Relaxed structures from a DFT study of an O vacancy holding one H in amorphous In-Sn oxide (In:Sn = 5:1)

They can include metastable forms and reference structures, such as a clean host or a free molecule. Learned potentials proposed many of the starting structures, and made any amorphous part.

A periodic cell (HIn50O94Sn10, charge +1), relaxed in r2SCAN:
155
Lattice="12.6613 0 0 0 12.6613 0 0 0 12.6613" pbc="T T T"
O 3.928 3.678 0.248
In 10.271 6.132 0.186
In 12.632 8.53 0.18
O 3.923 10.893 0.155
In 4.341 5.745 0.318
O 2.001 8.933 0.538
In 11.502 12.494 0.536
In 7.042 8.057 0.634
O 10.604 8.26 0.666
Sn 0.807 4.842 0.838
O 7.916 10.183 0.835
In 1.774 11.223 0.812
In 9.143 2.129 0.86
O 0.891 0.637 1.02
H 11.074 4.096 1.015
O 12.319 10.614 1.012
O 5.05 8.536 1.094
O 2.422 5.976 1.191
In 7.197 4.76 1.346
O 8.529 6.479 1.396
O 7.998 0.506 1.545
O 11.46 4.759 1.644
O 10.869 1.252 1.939
O 5.492 5.818 2.141
In 6.103 0.996 2.214
In 3.529 2.895 2.181
In 4.421 10.31 2.244
O 5.756 3.112 2.304
O 8.746 3.573 2.278
In 0.356 2.169 2.411
In 2.101 7.709 2.354
O 3.999 0.908 2.482
O 0.055 8.179 2.451
O 6.137 11.461 2.603
O 2.461 10.993 2.693
Sn 7.886 10.572 2.84
O 7.325 8.538 2.927
In 11.517 9.918 2.915
O 9.743 11.196 2.987
O 3.669 8.507 3.403
In 8.875 7.134 3.47
In 5.521 7.458 3.542
In 10.165 3.835 3.723
O 1.362 6.157 3.679
In 10.595 0.357 3.923
In 5.605 4.376 3.949
O 1.519 1.526 4.013
O 12.146 11.586 4.022
In 2.868 12.592 4.017
O 11.606 2.399 4.128
O 7.299 5.738 4.103
O 10.385 5.811 4.081
O 10.459 8.505 4.091
O 6.952 0.896 4.176
O 3.417 3.664 4.163
In 12.143 6.964 4.151
O 4.402 10.832 4.444
O 4.465 6.008 4.633
O 7.561 10.561 5.004
Sn 2.508 5.369 5.111
In 5.912 12.019 5.118
O 0.862 9.252 5.23
In 3.043 9.459 5.261
O 8.997 3.463 5.474
O 9.392 0.709 5.589
O 6.031 3.166 5.577
O 5.615 8.201 5.642
O 4.224 0.595 5.715
In 0.487 2.261 5.691
O 2.045 11.592 5.698
Sn 7.615 1.887 5.781
O 8.466 7.523 5.781
O 0.863 4.44 5.881
Sn 0.134 11.062 5.898
In 8.057 5.37 6.027
In 3.984 2.689 6.139
O 2.698 7.335 6.089
O 12.009 7.093 6.203
In 10.342 8.36 6.331
O 12.314 0.308 6.407
Sn 7.22 9.047 6.377
O 10.956 10.472 6.582
In 4.732 6.535 6.711
O 6.951 0.128 6.835
O 3.506 4.755 6.778
In 9.063 11.73 6.83
O 2.163 1.933 7.092
In 0.983 8.039 7.079
O 3.536 10.085 7.245
O 6.416 5.386 7.305
In 3.273 12.25 7.338
O 11.945 2.821 7.403
O 8.784 9.707 7.396
O 9.558 5.318 7.497
In 9.923 3.233 7.622
O 7.809 2.726 7.669
In 0.495 4.62 7.944
O 0.463 9.872 7.982
O 4.73 2.475 8.117
O 6.342 9.859 8.071
In 0.071 0.792 8.354
O 10.697 7.807 8.475
Sn 6.228 3.777 8.561
O 4.438 7.423 8.586
O 8.865 12.638 8.7
O 1.177 6.78 8.757
In 11.102 9.906 8.833
O 1.857 12.402 8.791
Sn 4.492 9.499 8.852
In 6.735 0.265 8.989
O 7.616 7.587 8.959
In 2.819 2.426 9.091
Sn 9.245 6.406 9.139
O 4.72 11.988 9.137
O 2.076 4.32 9.288
O 11.737 4.974 9.439
O 11.766 11.858 9.437
In 3.113 6.025 9.523
O 10.079 2.515 9.59
O 7.845 4.938 9.747
O 0.707 2.131 9.769
O 5.037 4.875 9.825
Sn 7.532 9.524 9.818
In 1.166 10.701 9.859
O 6.556 2.256 10.006
In 12.191 6.949 10.11
O 9.472 10.024 10.054
O 3.023 9.75 10.192
In 6.137 6.649 10.252
In 10.111 0.247 10.353
O 5.595 8.89 10.498
O 7.035 11.394 10.542
O 12.462 9.046 10.719
In 8.432 3.206 10.811
In 11.684 3.301 10.762
O 10.168 6.71 10.859
O 3.393 1.61 10.978
In 4.084 12.222 11.186
O 3.667 6.877 11.345
O 7.99 8.414 11.505
O 1.757 11.947 11.499
O 8.711 1.246 11.628
O 11.662 1.181 11.6
In 1.244 1.381 11.68
In 5.308 2.523 11.784
In 3.825 8.893 11.987
O 0.649 3.449 12.121
In 9.622 9.594 12.132
O 10.074 3.915 12.205
O 9.901 11.647 12.174
O 6.313 6.233 12.303
O 12.555 6.358 12.344
In 7.604 12.169 12.408
O 5.637 0.545 12.451
O 7.165 3.337 12.522

A periodic cell (HIn50O94Sn10, charge +1), relaxed in HSE06:
155
Lattice="12.6613 0 0 0 12.6613 0 0 0 12.6613" pbc="T T T"
O 3.9 10.895 0.128
In 10.264 6.153 0.173
In 12.633 8.543 0.168
O 3.971 3.679 0.268
In 4.332 5.75 0.33
In 11.505 12.497 0.524
In 7.028 8.051 0.644
O 10.611 8.269 0.615
O 1.991 8.938 0.553
Sn 0.795 4.849 0.798
O 7.912 10.185 0.84
In 1.762 11.233 0.803
In 9.154 2.127 0.856
O 0.877 0.65 1.005
H 11.071 4.139 0.995
O 12.31 10.623 1.024
O 5.048 8.567 1.089
O 2.41 5.946 1.228
In 7.201 4.751 1.366
O 8.527 6.474 1.39
O 7.963 0.544 1.521
O 11.472 4.832 1.574
O 10.846 1.215 1.937
O 5.505 5.835 2.142
In 3.571 2.92 2.189
In 4.407 10.336 2.227
In 6.119 1.012 2.276
O 5.789 3.133 2.34
O 8.777 3.575 2.263
In 0.376 2.181 2.416
In 2.075 7.702 2.358
O 4.028 0.949 2.523
O 0.038 8.189 2.459
O 6.131 11.462 2.574
O 2.482 11.059 2.666
Sn 7.851 10.543 2.842
O 7.306 8.511 2.916
In 11.482 9.915 2.908
O 9.698 11.176 2.997
O 3.641 8.529 3.389
In 8.856 7.109 3.474
In 5.48 7.476 3.528
O 1.345 6.175 3.702
In 10.141 3.812 3.752
In 10.571 0.337 3.908
O 1.5 1.512 4.026
In 5.611 4.39 3.98
O 10.382 5.79 4.045
O 12.096 11.555 4.049
In 2.878 12.61 4.035
O 11.594 2.388 4.113
O 7.323 5.701 4.121
In 12.113 6.955 4.13
O 10.428 8.494 4.069
O 6.959 0.874 4.209
O 3.413 3.673 4.154
O 4.397 10.846 4.441
O 4.454 6.015 4.612
O 7.486 10.526 4.962
Sn 2.496 5.367 5.104
In 5.906 12.016 5.146
O 0.892 9.278 5.261
In 3.046 9.473 5.267
O 8.986 3.449 5.491
O 9.387 0.685 5.584
O 6.022 3.135 5.568
O 5.622 8.173 5.64
O 4.227 0.595 5.742
In 0.476 2.253 5.696
O 2.052 11.605 5.712
Sn 7.612 1.877 5.805
O 8.464 7.522 5.793
O 0.872 4.432 5.899
Sn 0.144 11.067 5.903
In 8.063 5.371 6.045
In 3.981 2.691 6.149
O 2.69 7.331 6.078
O 11.989 7.147 6.165
In 10.331 8.398 6.32
O 12.335 0.303 6.424
Sn 7.212 9.046 6.354
O 10.987 10.477 6.627
O 3.515 4.75 6.736
In 4.723 6.516 6.693
O 6.966 0.124 6.849
In 9.105 11.754 6.878
O 2.163 1.953 7.103
In 0.974 8.019 7.071
O 3.593 10.093 7.241
O 6.409 5.37 7.29
O 8.775 9.736 7.324
O 11.934 2.816 7.396
In 3.295 12.234 7.354
O 9.556 5.309 7.507
In 9.925 3.239 7.639
O 7.808 2.739 7.671
In 0.526 4.574 7.96
O 0.485 9.84 8.01
O 4.724 2.521 8.124
O 6.345 9.808 8.084
In 0.091 0.77 8.363
O 10.701 7.808 8.46
Sn 6.23 3.786 8.565
O 4.389 7.395 8.55
O 8.857 12.651 8.727
O 1.184 6.769 8.753
Sn 4.498 9.409 8.831
O 1.866 12.378 8.785
In 11.137 9.885 8.869
In 6.737 0.267 9.008
O 7.646 7.578 8.981
In 2.828 2.417 9.098
Sn 9.275 6.417 9.128
O 4.737 12.093 9.137
O 2.121 4.318 9.27
O 11.775 4.957 9.438
O 11.749 11.862 9.429
O 10.068 2.532 9.599
In 3.12 6.027 9.556
O 0.71 2.122 9.76
O 5.065 4.913 9.818
O 7.865 4.952 9.753
Sn 7.52 9.503 9.836
In 1.196 10.683 9.853
O 6.557 2.279 10.007
O 9.464 9.975 10.038
In 12.222 6.928 10.113
O 3.075 9.776 10.18
In 6.22 6.609 10.276
In 10.113 0.257 10.362
O 5.595 8.823 10.478
O 7.047 11.367 10.548
O 12.488 9.039 10.709
In 8.429 3.215 10.822
In 11.675 3.299 10.761
O 10.198 6.679 10.841
O 3.374 1.616 10.988
In 4.072 12.228 11.165
O 3.598 6.878 11.387
O 7.98 8.408 11.525
O 1.733 11.943 11.492
O 11.659 1.184 11.595
O 8.71 1.251 11.633
In 1.236 1.385 11.673
In 5.32 2.508 11.791
In 3.817 8.894 11.989
O 0.656 3.466 12.086
In 9.595 9.61 12.131
O 10.073 3.909 12.2
O 9.903 11.648 12.161
O 6.291 6.245 12.318
O 12.596 6.388 12.309
O 5.626 0.53 12.394
In 7.584 12.181 12.409
O 7.154 3.362 12.518

A periodic cell (HIn50O94Sn10, charge +1), relaxed in r2SCAN:
155
Lattice="12.6613 0 0 0 12.6613 0 0 0 12.6613" pbc="T T T"
O 12.419 6.206 0.046
In 10.255 6.058 0.179
In 12.596 8.438 0.224
O 3.905 10.911 0.169
O 3.901 3.772 0.268
Sn 1.323 4.857 0.305
In 4.467 5.824 0.372
O 1.968 8.942 0.509
In 11.455 12.433 0.519
In 7.066 8.061 0.653
O 10.561 8.232 0.681
In 9.196 2.148 0.846
In 1.722 11.177 0.808
O 7.896 10.175 0.867
O 0.845 0.555 1.016
O 12.262 10.569 0.998
O 5.068 8.564 1.122
O 2.607 6.145 1.209
In 7.243 4.737 1.38
O 8.545 6.458 1.383
O 7.996 0.56 1.563
O 10.863 1.203 1.931
O 1.493 3.692 1.995
In 6.102 1.06 2.233
In 3.472 2.959 2.239
O 5.622 5.883 2.195
In 4.419 10.368 2.248
O 5.746 3.172 2.315
O 8.773 3.536 2.299
In 0.243 2.062 2.363
In 2.117 7.768 2.368
O 4.002 0.97 2.499
O 0.075 8.243 2.476
O 6.148 11.496 2.636
O 2.449 11.019 2.685
In 11.482 9.909 2.918
Sn 7.866 10.544 2.868
O 7.352 8.511 2.967
O 9.717 11.182 3.018
In 8.918 7.066 3.442
O 3.672 8.582 3.421
O 10.608 5.736 3.496
In 5.49 7.535 3.541
O 1.453 6.277 3.745
In 10.071 3.807 3.835
In 10.559 0.346 3.932
O 1.476 1.53 3.97
In 5.645 4.409 3.976
O 12.126 11.594 3.999
In 2.857 12.632 4
O 11.564 2.397 4.113
O 7.497 5.584 4.118
In 12.191 6.952 4.106
O 10.447 8.449 4.092
O 6.923 0.959 4.208
O 3.483 3.675 4.25
O 4.383 10.881 4.448
O 4.521 6.045 4.652
O 7.555 10.581 5.041
Sn 2.539 5.369 5.111
In 5.895 12.053 5.117
O 0.841 9.267 5.244
In 3.03 9.501 5.277
O 9.357 0.718 5.587
O 6.065 3.236 5.639
O 9.018 3.479 5.591
O 4.209 0.632 5.717
In 0.484 2.27 5.661
O 5.623 8.226 5.655
O 2.026 11.613 5.68
Sn 7.593 1.904 5.84
O 8.458 7.5 5.8
O 0.874 4.435 5.864
Sn 0.116 11.085 5.871
In 7.985 5.367 6.125
O 2.723 7.391 6.105
In 3.99 2.723 6.168
O 11.978 7.053 6.163
In 10.337 8.349 6.307
O 12.296 0.323 6.396
Sn 7.224 9.046 6.405
O 10.939 10.479 6.535
In 4.699 6.592 6.749
O 3.511 4.798 6.795
In 9.01 11.731 6.806
O 6.916 0.15 6.852
In 0.964 8.021 7.047
O 2.149 1.92 7.091
O 3.537 10.144 7.247
In 3.231 12.296 7.326
O 11.927 2.826 7.393
O 6.366 5.431 7.383
O 8.802 9.705 7.402
O 9.538 5.349 7.547
O 7.782 2.746 7.727
In 9.913 3.265 7.686
In 0.499 4.59 7.939
O 0.417 9.828 8.002
O 4.715 2.463 8.14
O 6.344 9.904 8.074
In 0.033 0.812 8.355
O 10.655 7.814 8.465
Sn 6.184 3.796 8.61
O 4.413 7.465 8.629
O 1.161 6.762 8.726
O 8.837 12.647 8.675
In 11.036 9.942 8.759
O 1.816 12.408 8.791
Sn 4.476 9.566 8.866
In 6.702 0.297 9.008
O 7.55 7.626 8.976
In 2.794 2.381 9.107
O 2.116 4.293 9.191
Sn 9.151 6.435 9.178
O 4.688 11.995 9.171
O 11.733 11.85 9.408
O 11.791 4.952 9.495
O 10.045 2.531 9.628
In 3.074 6.024 9.587
O 0.669 2.148 9.793
O 7.806 4.941 9.764
Sn 7.509 9.574 9.842
In 1.133 10.677 9.849
O 5 4.876 9.868
O 6.504 2.265 10.045
In 12.113 6.996 9.979
O 9.465 10.042 10.051
O 2.982 9.731 10.191
In 10.049 0.202 10.348
In 6.02 6.721 10.274
O 5.586 9.005 10.512
O 7.048 11.454 10.559
In 8.376 3.215 10.835
In 11.62 3.287 10.826
O 12.453 8.964 10.771
O 10.163 6.698 10.856
O 3.337 1.622 11.023
In 4.063 12.252 11.219
O 3.868 6.939 11.312
H 1.955 5.214 11.386
O 7.979 8.445 11.503
O 1.725 11.91 11.491
O 11.596 1.081 11.563
O 8.693 1.258 11.636
In 1.157 1.314 11.677
In 5.251 2.565 11.825
In 3.82 8.929 12.002
In 9.627 9.576 12.132
O 10.002 3.947 12.245
O 9.823 11.629 12.186
O 6.392 6.254 12.302
O 0.337 3.206 12.389
O 5.607 0.576 12.478
O 7.12 3.343 12.543
In 7.579 12.194 12.451

A periodic cell (HIn50O94Sn10, charge +1), relaxed in HSE06:
155
Lattice="12.6613 0 0 0 12.6613 0 0 0 12.6613" pbc="T T T"
O 3.869 10.906 0.147
In 10.243 6.052 0.16
O 12.387 6.168 0.231
In 12.594 8.394 0.247
O 3.974 3.75 0.276
Sn 1.285 4.848 0.343
In 4.456 5.808 0.357
O 1.96 8.923 0.536
In 11.456 12.432 0.495
In 7.05 8.058 0.654
O 10.556 8.234 0.659
In 9.2 2.158 0.836
In 1.697 11.16 0.803
O 7.895 10.182 0.874
O 0.826 0.549 1.002
O 12.241 10.569 0.998
O 5.067 8.598 1.113
O 2.618 6.105 1.244
In 7.237 4.724 1.4
O 8.542 6.442 1.373
O 7.97 0.602 1.544
O 10.852 1.181 1.917
O 1.505 3.632 1.971
In 3.503 2.99 2.242
O 5.628 5.899 2.185
In 4.407 10.391 2.226
In 6.122 1.079 2.295
O 8.802 3.544 2.287
In 0.258 2.015 2.386
O 5.781 3.192 2.358
In 2.115 7.74 2.378
O 4.033 1.017 2.531
O 0.081 8.265 2.507
O 6.139 11.5 2.608
O 2.472 11.085 2.658
In 11.433 9.907 2.887
Sn 7.827 10.522 2.869
O 7.334 8.495 2.954
O 9.667 11.169 3.026
In 8.899 7.052 3.428
O 3.657 8.604 3.409
In 5.463 7.546 3.526
O 10.576 5.729 3.56
In 10.071 3.792 3.841
O 1.435 6.269 3.764
In 10.507 0.337 3.891
O 1.466 1.512 4.001
In 5.649 4.43 4.004
O 12.076 11.593 3.971
In 2.886 12.654 4.006
O 11.558 2.383 4.096
O 7.504 5.578 4.132
In 12.168 6.945 4.078
O 10.414 8.45 4.056
O 6.933 0.936 4.241
O 3.482 3.688 4.258
O 4.382 10.904 4.44
O 4.511 6.057 4.64
O 7.498 10.565 5.014
Sn 2.537 5.373 5.119
In 5.888 12.055 5.152
O 0.878 9.318 5.28
In 3.044 9.522 5.278
O 9.352 0.707 5.572
O 6.052 3.207 5.624
O 9.015 3.472 5.59
O 5.639 8.215 5.648
O 4.215 0.638 5.747
In 0.475 2.269 5.676
O 2.029 11.643 5.671
O 8.461 7.512 5.813
Sn 0.119 11.128 5.806
Sn 7.59 1.91 5.855
O 0.899 4.42 5.894
In 8.013 5.381 6.126
O 11.976 7.114 6.119
O 2.728 7.405 6.089
In 3.991 2.734 6.185
In 10.337 8.38 6.271
O 12.318 0.333 6.407
Sn 7.227 9.054 6.389
O 10.987 10.49 6.532
In 4.705 6.6 6.739
O 3.52 4.819 6.785
In 9.015 11.766 6.824
O 6.929 0.155 6.869
In 0.967 8.024 7.025
O 2.164 1.924 7.123
O 3.587 10.169 7.233
O 6.373 5.421 7.343
O 8.822 9.742 7.329
In 3.218 12.299 7.328
O 11.924 2.829 7.394
O 9.54 5.345 7.56
O 7.788 2.762 7.719
In 9.919 3.274 7.694
In 0.531 4.554 7.965
O 4.72 2.517 8.15
O 0.394 9.731 8.1
O 6.373 9.873 8.083
In 0.06 0.779 8.367
O 10.627 7.816 8.442
Sn 6.204 3.821 8.612
O 4.4 7.489 8.606
O 1.167 6.737 8.678
In 11.018 9.959 8.721
O 8.833 12.654 8.69
O 1.803 12.336 8.779
Sn 4.494 9.573 8.857
In 6.708 0.289 9.032
O 7.556 7.617 9.01
In 2.817 2.404 9.126
O 2.142 4.304 9.224
Sn 9.146 6.434 9.178
O 4.706 11.999 9.179
O 11.701 11.854 9.389
O 11.837 4.953 9.505
O 10.046 2.55 9.63
In 3.079 6.048 9.564
O 7.82 4.924 9.748
O 0.687 2.13 9.778
O 5.016 4.935 9.821
In 12.105 7.024 9.889
Sn 7.508 9.562 9.866
In 1.136 10.627 9.865
O 6.507 2.276 10.04
O 9.47 9.984 10.036
O 3.017 9.75 10.189
In 10.049 0.217 10.348
In 6.006 6.747 10.279
O 5.587 8.995 10.503
O 7.083 11.44 10.561
In 8.38 3.219 10.838
In 11.624 3.292 10.819
O 10.188 6.665 10.833
O 12.505 8.884 10.822
O 3.326 1.6 11.02
In 4.041 12.238 11.205
O 3.83 6.94 11.313
H 1.937 5.226 11.448
O 11.598 1.076 11.548
O 7.977 8.456 11.527
O 1.678 11.889 11.489
O 8.697 1.263 11.639
In 1.149 1.308 11.668
In 5.283 2.523 11.838
In 3.801 8.924 12.006
In 9.621 9.583 12.134
O 10.001 3.944 12.232
O 9.822 11.627 12.168
O 6.361 6.282 12.292
O 5.604 0.538 12.424
O 0.343 3.202 12.358
O 7.126 3.361 12.541
In 7.576 12.198 12.457
